First-principles data

At the r2SCAN level, Rh(Nb) Σ11 (113)/[1-10] symmetric tilt grain boundary, fcc Rh host with Nb at the boundary (on the most open Rh site of the GB, 1 solute/0.84 nm²) (remark: this method missed its lab check) shows a solute segregation energy, referenced to a substitutional site in bulk Rh (negative values favour segregation) of -0.03 eV.